bilayer of H-MoSTe (Te-Mo-S from the bottom) on MoSe2 sliding from AbA BaB to AbA CbC stacking, registry given bottom first, anions in caps, strained to a shared lattice constant a | DFT-LDA (remark: not checked against measurements) | maximum interlayer shear traction on sliding away from AbA BaB stacking 1057 MPa
0°-aligned PtSe2-on-HfSe2 heterobilayer shifting laterally from AbC AbC to AbC BcA registry, registry given bottom first, anions in caps, strained to a shared lattice constant a | DFT-LDA (remark: not checked against measurements) | peak interlayer shear stress (out of AbC AbC stacking) 864 MPa